DFT results

Sc13WSi14 (space group C2, monoclinic) by r2SCAN+SOC → density of states within about 0.4 eV of the Fermi level 0.480 states/eV per atom
ScCu9Ga2 (space group R-3m) by hybrid DFT (HSE06) → density of states within about 0.4 eV of the Fermi level 0.398 states/eV per atom